Simulation summary

| Compound | Symmetry | System | Theory | Remark | Result |
|---|---|---|---|---|---|
| P in place of one Mo atom 2.5 Å below the Mo(111) surface | - | - | RPBE on rescaled rev-vdW-DF2 geometries | the same calculation in rev-vdW-DF2 missed its lab check on pure metals | P-on-Mo defect formation energy E_f (chemical potentials: gas-phase PH3 − 3/2 H2 for P, elemental solid for Mo) 0.51 eV; ΔE_seg (this site minus the equivalent site at 5.2 Å depth) -0.03 eV |
| isolated neutral C–Pt atom pair | - | lowest potential curve found, separated-atom asymptote set to zero | scalar-relativistic MP2 | not checked against measurements | interatomic potential energy U(r) at r = 0.5 Å 722.0 eV; interatomic potential energy U(r) at r = 0.6 Å 403.0 eV; interatomic potential energy U(r) at r = 0.7 Å 225.7 eV |
| ruthenium incorporated at one Si lattice site 5.3 Å beneath the ZrSi2(021) surface (Si-terminated) | - | axes c < a < b, Ru relaxes off the site | r2SCAN+rVV10 on rescaled rev-vdW-DF2 geometries | the same calculation in rev-vdW-DF2 missed its lab check on pure metals | substitutional formation energy E_form (Ru supplied by solid ruthenium, Si removed to solid silicon) 0.96 eV |
| amorphous In-Zn-O with In:Zn = 1:1 | - | In atom (with a share of the trapped electrons; neighbours O at 2.21, 2.22, 2.24, 2.40 and 2.46 Å; nearest metal Zn at 3.02 Å; 2.93 Å from the defect) at interstitial H (charge -1; as a hydroxyl; nearest metals In at 2.6 Å, Zn at 2.6 Å, In at 2.6 Å, Zn at 2.7 Å and In at 2.9 Å) | DFT (r2SCAN) | not checked against measurements; a learned potential made the glass; it may ionize in a larger cell; metals trap two of the electrons, and in HSE06 such forms are almost never as stable as charge +1; without the cell's charged background, about 0.2 eV higher per unit of positive charge; with the core hole its sign may differ | initial-state In 1s core-level binding energy shift relative to the In average in the defect-free film 0.47 eV; ΔE_B(In 1s, initial state) with respect to the same site in the defect-free cell 0.34 eV |
| hexagonal molybdenum monophosphide (MoP) | P-6m2 | freestanding 0.8-nm-thick (0001)-oriented thin film, 5 atomic layers, Mo-terminated on both sides, ordered Cl adlayer of 5.5 atoms/nm² on the top surface | DFT (r2SCAN) | this method missed its lab check on elements' work functions | electron work function W, mean of the top and bottom sides 4.27 eV |
| gas-phase ion-pair formation e⁻ + PdCl2(PMe3) → PdCl(PMe3)⁺ + Cl⁻ + e⁻ | - | - | PBE0-D3(BJ)//ωB97X-D3(BJ) | not checked against measurements | 0 K thermochemical limit for the reaction 6.92 eV |
| zinc blende SiGe | F-43m | Nb substituting for Si, ordered alloy, total magnetic moment 0 μB for q = +1 and 1 μB for q = 0 | hybrid DFT (HSE06) | - | generalised configuration coordinate offset ΔQ between the +1 and 0 charge states 11.12 amu^½ Å; largest single-atom relaxation between charge states +1 and 0 0.89 Å |
| wurtzite CoO(0001) with 5.7 bridging OH per nm² (a model of cobalt's native oxide), carrying the product of MoCl5 → MoCl4* + Cl* | - | reaction MoCl4* + H2 → MoHCl3* + HCl, at a gas pressure of 10 Pa, in a 1.40 nm² simulation cell | transition-state theory on rev-vdW-DF2//r2SCAN+rVV10 | not checked against measurements; other bonds change too; the precursor's own reaction is doubtful; this method nearly closes the oxide's gap | k_B T² d ln k_des/dT for the gaseous product at 250 °C 0.82 eV; log10 k_des (k_des in s⁻¹) for the gaseous product at 250 °C 7.6 |
| model SiOCH: methylated a-SiO2, 2.8 Si-CH3 nm⁻², 1.4 OH nm⁻² | - | octylphosphonic acid adsorbed, cell footprint 2.90 nm² | r2SCAN+rVV10 | one patch of a glass that a learned potential made; the slab may have a lower form | change in surface dipole moment per simulation cell upon adsorption (positive when its positive end faces outward) -0.15 e Å; zero-point energy correction to the adsorption energy 0.08 eV; ΔS_ads^harm at 250 °C, 1 bar -246 J/(mol K) |
| atomic hydrogen on an amorphous InGaZnO4 surface with 6.9 OH groups per nm² | - | surface concentration 0.86E14 cm-2 | r2SCAN+rVV10 | a self-trapped state could be lower; the gap nearly closes, so it's sensitive to the cell and method; one small patch, and a learned potential made the glass; the surface is metastable, as it has a lower form; a bond of the surface opens | closest bonding distance of adsorbate H to surface O 0.96 Å |
| Mg-doped monoclinic HfO2 (P21/c) with Mg on 3.12% of cation sites and charge-compensating vacancies on 1.56% of O sites | - | no applied stress, one SQS realization with cell contents Hf31MgO63 | hybrid DFT (HSE06) | not checked against measurements | average high-frequency dielectric constant ε_∞ 4.20 |
| isolated neutral Fe–Ag atom pair | - | minimum-energy electronic state among those found | scalar-relativistic r2SCAN | - | HOMO energy at 0.7 Å -4.38 eV; HOMO energy at 0.8 Å -4.44 eV; HOMO energy at 0.9 Å -4.59 eV; HOMO energy at 1 Å -4.68 eV; HOMO energy at 1.1 Å -4.38 eV; HOMO energy at 1.2 Å -4.09 eV |